According to DFT (r2SCAN), ordered Zr$_{0.25}$Ti$_{0.75}$Si (Pm, no. 6) has a crystal density of 4.638 g/cm³ and a nearest-neighbor distance averaged over all atoms of 2.506 angstrom. At the r²SCAN+rVV10 level, CdPbSe$_2$ (P4mm, no. 99) shows a crystal density of 7.169 g/cm³, a nearest-neighbor distance averaged over all atoms of 2.768 angstrom, a cell length a of 5.268 angstrom, a cell parameter along the c axis of 3.986 angstrom and a mean bond length between the Pb site and its 4 nearest neighbours of 3.035 angstrom. According to DFT (r2SCAN), In4SbP3 (P-43m) (+4.5% biaxial strain in the (001) plane) has a crystal density of 4.827 g/cm³, a nearest-neighbor distance averaged over all atoms of 2.643 angstrom, a shortest In–neighbor distance in the first coordination shell of 2.620 angstrom, a maximum distance from In to its first-shell neighbors of 2.789 angstrom and a (001) out-of-plane strain of -4.982 %. According to DFT (PBEsol), CoFe$_3$Pd$_3$ (Cm, no. 8) has a crystal density of 10.10 g/cm³, a nearest-neighbor distance averaged over all atoms of 2.541 angstrom, a cell length a of 8.387 angstrom, a unit cell dimension b of 3.699 angstrom, a cell parameter along the c axis of 5.835 angstrom and a conventional unit-cell parameter β of 97.47 degrees. At the DFT-LDA level, GeLiO$_5$P (Pnma, no. 62) shows a crystal density of 4.123 g/cm³, a nearest-neighbor distance averaged over all atoms of 1.657 angstrom, a cell length a of 6.791 angstrom, a unit cell dimension b of 6.187 angstrom, a cell parameter along the c axis of 7.307 angstrom and a mean bond length between the Ge site and its 6 nearest neighbours of 1.880 angstrom. According to DFT (PBE), Co$_3$Ge$_2$PdSi$_2$ (Pm, no. 6) has a crystal density of 7.567 g/cm³, a nearest-neighbor distance averaged over all atoms of 2.342 angstrom, a cell length a of 5.399 angstrom, a unit cell dimension b of 3.239 angstrom, a cell parameter along the c axis of 6.082 angstrom and a conventional unit-cell parameter β of 90.42 degrees. According to DFT (PBEsol), Li$_2$Na$_2$OSe (R3m, no. 160) has a crystal density of 2.592 g/cm³, a nearest-neighbor distance averaged over all atoms of 2.298 angstrom, a cell length a of 4.228 angstrom, a cell parameter along the c axis of 19.23 angstrom and a mean bond length between the O site and its 8 nearest neighbours of 2.399 angstrom. At the rev-vdW-DF2 level, Se$_4$Sn$_3$Te$_2$ (P$\bar{3}$m1, no. 164) shows a crystal density of 6.125 g/cm³, a nearest-neighbor distance averaged over all atoms of 2.814 angstrom, a cell length a of 3.936 angstrom, a cell parameter along the c axis of 18.74 angstrom and a mean bond length between the Sn site and its 6 nearest neighbours of 2.836 angstrom. According to rev-vdW-DF2, C$_2$Ge$_2$Si$_3$Ta (P3m1, no. 156) (pressure: 6 GPa) has a crystal density of 6.317 g/cm³, a nearest-neighbor distance averaged over all atoms of 2.116 angstrom and an avg. 1NN shell distance (Ta site) of 2.088 angstrom. At the DFT (PBE) level, CuMg$_3$O$_4$ (C2/m, no. 12) shows a crystal density of 4.301 g/cm³, a nearest-neighbor distance averaged over all atoms of 2.051 angstrom, a cell length a of 10.06 angstrom, a unit cell dimension b of 3.049 angstrom, a cell parameter along the c axis of 5.160 angstrom and a conventional unit-cell parameter β of 102.0 degrees. According to DFT (PBE), Cu$_2$NiRu (Pmm2, no. 25) has a crystal density of 9.694 g/cm³, a nearest-neighbor distance averaged over all atoms of 2.542 angstrom, a cell length a of 2.552 angstrom, a unit cell dimension b of 3.674 angstrom, a cell parameter along the c axis of 5.240 angstrom and a mean bond length between the Ru site and its 12 nearest neighbours of 2.592 angstrom. At the DFT (PBEsol) level, CNZr$_2$ (R$\bar{3}$m, no. 166) shows a crystal density of 7.037 g/cm³, a nearest-neighbor distance averaged over all atoms of 2.305 angstrom, a cell length a of 3.264 angstrom, a cell parameter along the c axis of 15.99 angstrom and a minimum distance from Zr to any other atom of 2.303 angstrom. According to DFT (PBEsol), Al3GaP4 (P-43m) (-1.5% uniaxial strain along [001]) has a crystal density of 2.809 g/cm³, a nearest-neighbor distance averaged over all atoms of 2.362 angstrom, a shortest Al–neighbor distance in the first coordination shell of 2.362 angstrom, a maximum distance from Al to its first-shell neighbors of 2.363 angstrom and an average transverse strain of 0.511 %. At the DFT (PBE) level, AlAsBSb (Pmm2, no. 25) shows a crystal density of 4.584 g/cm³, a nearest-neighbor distance averaged over all atoms of 2.311 angstrom, a cell length a of 3.829 angstrom, a unit cell dimension b of 3.883 angstrom, a cell parameter along the c axis of 5.711 angstrom and a mean bond length between the B site and its 4 nearest neighbours of 2.280 angstrom. At the DFT (PBE) level, PbSi (P6$_3$mc, no. 186) shows a crystal density of 6.320 g/cm³, a nearest-neighbor distance averaged over all atoms of 2.714 angstrom, a cell length a of 4.431 angstrom, a cell parameter along the c axis of 7.271 angstrom and a minimum distance from Pb to any other atom of 2.714 angstrom. When unstrained CdTe (cubic, F-43m) is measured, the density is 5.86 g/cm³. According to DFT (r2SCAN), rock-salt cadmium telluride (Fm$\bar{3}$m, no. 225) ([110] axis strained uniaxially by -0.75%) has a crystal density of 7.095 g/cm³, a nearest-neighbor distance averaged over all atoms of 3.036 angstrom, a shortest Cd–neighbor distance in the first coordination shell of 3.036 angstrom, a maximum distance from Cd to its first-shell neighbors of 3.047 angstrom and an average transverse strain of 0.252 %. According to DFT (PBE), ordered In$_{0.4}$Al$_{0.6}$As (R3m, no. 160) has a crystal density of 4.414 g/cm³, a nearest-neighbor distance averaged over all atoms of 2.514 angstrom, a cell length a of 4.175 angstrom, a cell parameter along the c axis of 51.22 angstrom and a mean bond length between the As site and its 4 nearest neighbours of 2.560 angstrom. At the rev-vdW-DF2 level, S$_2$SnZn (P4mm, no. 99) shows a crystal density of 4.565 g/cm³, a nearest-neighbor distance averaged over all atoms of 2.509 angstrom, a cell length a of 4.817 angstrom and a mean bond length between the Zn site and its 4 nearest neighbours of 2.414 angstrom. According to DFT (PBE), zinc tantalate (ZnTa$_2$O$_6$) (P4$_2$/mnm, no. 136) has a crystal density of 8.155 g/cm³, a nearest-neighbor distance averaged over all atoms of 2.010 angstrom, a cell length a of 4.799 angstrom, a cell parameter along the c axis of 9.252 angstrom and a mean bond length between the Zn site and its 6 nearest neighbours of 2.142 angstrom. At the DFT (PBE) level, Mn6IrFeN2 (Fm-3m) shows a crystal density of 9.615 g/cm³, a nearest-neighbor distance averaged over all atoms of 2.025 angstrom, a cell length a of 7.479 angstrom and a mean bond length between the Fe site and its 12 nearest neighbours of 2.644 angstrom. According to DFT (PBEsol), C$_6$Si$_5$Zr (P3m1, no. 156) has a crystal density of 3.735 g/cm³, a nearest-neighbor distance averaged over all atoms of 1.911 angstrom, a cell length a of 3.150 angstrom, a cell parameter along the c axis of 15.71 angstrom and a mean bond length between the Zr site and its 4 nearest neighbours of 2.114 angstrom. Measurements on PbS5Sn4 (montesite) find a density of 5.66 g/cm³ (natural, massive; species status uncertain). At the DFT (PBEsol) level, PbS$_5$Sn$_4$ (I4/mmm, no. 139) shows a crystal density of 5.817 g/cm³, a nearest-neighbor distance averaged over all atoms of 2.841 angstrom, a cell length a of 4.081 angstrom, a cell parameter along the c axis of 28.87 angstrom and a mean bond length between the S site and its 6 nearest neighbours of 2.886 angstrom. At the DFT (PBEsol) level, ordered Ga$_{0.625}$Al$_{0.375}$N (Cm, no. 8) (58% unlike-species pairs, Cm ordering) shows a crystal density of 5.099 g/cm³, a nearest-neighbor distance averaged over all atoms of 1.908 angstrom, a cell length a of 10.24 angstrom, a unit cell dimension b of 6.311 angstrom, a cell parameter along the c axis of 7.482 angstrom and a conventional unit-cell parameter β of 133.1 degrees. According to DFT (r2SCAN), Co$_2$IrNiSi$_8$ (C2/m, no. 12) has a crystal density of 6.204 g/cm³, a nearest-neighbor distance averaged over all atoms of 2.304 angstrom, a cell length a of 12.74 angstrom, a unit cell dimension b of 3.805 angstrom, a cell parameter along the c axis of 6.643 angstrom and a conventional unit-cell parameter β of 99.53 degrees.